Calculations on the bond scission of adsorbed CH$_{2}$CHCH$_{2}$O that gives CH$_{2}$CHCHO* and H* on nickel (111) with optB88-vdW//rev-vdW-DF2 (remark: the same calculation in rev-vdW-DF2 missed its lab check) yield an activation barrier from the adsorbed reactant of 0.51 eV.
Calculations on In/Gd co-substituted AlN in the layered hexagonal phase, kept flat, with cation-site fractions of 8.33% and 8.33%, respectively (unstressed, disorder represented by a single Al$_{40}$In$_{4}$Gd$_{4}$N$_{48}$ quasirandom cell) with r²SCAN+rVV10 (remark: not checked against measurements) yield an energy relative to the wurtzite phase of 279.0 meV per formula unit.
Calculations on the reactant complex of the gas-phase reaction Ru(dmpd)2 + Si(OH)(NH2)3 → Ru(OSi(NH2)3)(dmpd) + Hdmpd (singlet; second reactant: a molecular model of a silanol on nitride; surface modeled: silicon nitride; Hdmpd: 2,4-dimethyl-1,3-pentadiene, dmpd: 2,4-dimethylpentadienyl) with ωB97X-D3(BJ) yield a Ru-C distance (bond that the reaction breaks) of 2.16 Å, a Ru-C Mayer bond order (bond that the reaction breaks) of 2.72, a H-O distance (bond that the reaction breaks) of 0.97 Å, a H-O Mayer bond order (bond that the reaction breaks) of 0.85, a Ru-O distance (bond that the reaction forms) of 3.69 Å and a Ru-O Mayer bond order (bond that the reaction forms) of 0.02.
Calculations on aluminum-site beryllium complexed with a vacancy on the aluminum sublattice (BeAl–VAl) in wurtzite aluminum nitride (charge -1, spin 3/2, about Cs symmetry, nucleus: N with 1 Be at 1.76 Å and 2 Al at 1.87 Å, with the most spin) with PBEsol on HSE06 geometries (remark: a state with opposed spins is lower; the ground state is unsure) yield an isotropic ¹⁴N hyperfine coupling a of 6.22 MHz, an axial ¹⁴N hyperfine coupling b (A∥ = a + 2b) of 10.4 MHz, a quadrupole coupling eQVzz/h of ¹⁴N of 4.59 MHz and a net spin on the atom (in its Voronoi cell) of 0.705 electrons.
With optB88-vdW on rev-vdW-DF2 geometries, we obtain for an ordered monolayer of the alkene C10H20 (Ge-H* + R-CH=CH2 → Ge-CH2CH2R*, R = octyl) on Ge(111), with one H on each top Ge atom (3.61 molecules per nm², 1 per cell) (remark: this kind of calculation missed its lab check; such changes were mostly too negative) a change in work function on coating (the step in the vacuum level, with no band bending) of -0.72 eV.
Calculations on the reaction O-Fe(iPr-amd)* + H2S → O-Fe(SH)* + HiPr-amd (co-reactant's ligand exchange; following O-H* + Fe(iPr-amd)2 → O-Fe(iPr-amd)* + HiPr-amd; the grafted Fe is bonded to one O and one OH of the surface; iPr-amd = N,N'-diisopropylacetamidinato) on α-cristobalite SiO$_{2}$(101) surface with a single-silanol density of 4.9 nm⁻² (1.63 nm² slab cell) with ωB97M-V//r²SCAN+rVV10 (remark: not checked against measurements) yield an adsorption energy before reaction (negative if bound) of -0.55 eV, a reaction energy (from the separated reactants to the separated products) of 0.38 eV, a reaction energy (from the separated reactants to the separated products, at the best site found) of 0.26 eV, a reaction energy (from the separated reactants to the adsorbed products, before desorption) of -1.53 eV and a desorption energy of the gaseous product of 1.91 eV.
Calculations on an O atom (bonded to 1 In and 2 Ga; 3.35 Å from the defect) at an O vacancy holding one H (charge -1; as H on metal; the missing O was bonded to 3 Ga; nearest metals Ga at 1.7 Å, Ga at 1.8 Å, Ga at 2.2 Å, In at 3.2 Å and Ga at 3.4 Å) in In-Ga-O in the amorphous phase (In:Ga at. ratio 1:5) with r2SCAN meta-GGA (remark: not checked against measurements; a learned potential made the glass; metals trap two of the electrons, and in HSE06 such forms are almost never as stable as charge +1; without the cell's charged background, about 0.2 eV higher per unit of positive charge; with the core hole its sign may differ) yield an initial-state O 1s binding-energy shift (relative to its element's mean in the defect-free film) of -0.60 eV and an initial-state O 1s binding-energy shift (relative to the same atom without the defect) of -0.31 eV.
Calculations on (Na, F) co-substituted perovskite BaZrO$_{3}$ (1 Na on Ba sites and 1 F on O sites per 8 formula units) (energetically lowest arrangement found, zero-stress geometry, Amm2 (No. 38)) with HSE06 on r²SCAN+rVV10 geometries (remark: not checked against measurements) yield a calculated band gap of 4.8 eV.
With r2SCAN meta-GGA, we obtain for a Zn atom (bonded to 4 O; 3.65 Å from the defect) at interstitial H (charge -1; as H on metal; nearest metals Zn at 1.6 Å, Zn at 1.7 Å, Zn at 3.1 Å, Zn at 3.5 Å and Ga at 3.5 Å) in Ga-Zn-O in the amorphous phase (Ga:Zn at. ratio 1:5) (remark: such values missed their lab check; a learned potential made the glass; usually not the lowest form at this charge; includes a lasting rearrangement of the glass) a quadrupole coupling C_Q of ⁶⁷Zn of 17.2 MHz and a field-gradient asymmetry η of 0.74.
With r2SCAN meta-GGA, we obtain for an O vacancy with added 2 F near the interface of SiO2 on the polar faces of 4H-SiC (3.1 Å into a-SiO$_{2}$ from interface 1, SiO$_{2}$/4H-SiC(0001) (Si face)) (remark: one site in one model; its depth differs with its charge; not checked against measurements) a binding energy (positive if bound) relative to 2 separate atoms of interstitial F 3.2 Å into the amorphous SiO2 (Fermi level at the VBM of 4H-SiC) of 9.06 eV, a binding energy (positive if bound) relative to 2 separate atoms of interstitial F 3.2 Å into the amorphous SiO2 (Fermi level at mid-gap of 4H-SiC) of 6.78 eV and a binding energy (positive if bound) relative to 2 separate atoms of interstitial F 3.2 Å into the amorphous SiO2 (Fermi level at the CBM of 4H-SiC) of 4.17 eV.
With LAK on r²SCAN geometries, we obtain for cerium-doped α-Ga$_{2}$O$_{3}$ (R-3c), 6.25% Ga-site substitution, 2.6×10²¹ cm⁻³ (neutral dopants in a periodic supercell, undoped r2SCAN lattice parameters, without SOC) (remark: not checked against measurements; dopant states pin the Fermi level, so the carrier count is an estimate) a mean energy of the second-lowest majority-spin Ce f level in the conduction band (above the valence band edge) of 5.79 eV, a bottom of the second-lowest majority-spin Ce f level in the conduction band (above the valence band edge) of 5.52 eV, a top of the second-lowest majority-spin Ce f level in the conduction band (above the valence band edge) of 6.04 eV, a filling of the second-lowest majority-spin Ce f level in the conduction band of 0.0 % and a share on Ce of the second-lowest majority-spin Ce f level in the conduction band of 91 %.
With HSE06 hybrid DFT, we obtain for C on Ga's site with added H near the interface of Si3N4 on the polar faces of GaN (at a depth of 5.7 Å in GaN, measured from interface 1 between its Ga face (0001) and Si$_{3}$N$_{4}$) (remark: one site in one model; a metastable level; the passivant doesn't stay bonded at the defect; this method missed its lab check) a transition level above valence band of GaN (+2/+1) of 2.41 eV and a transition level above valence band of GaN (+1/0) of 2.12 eV.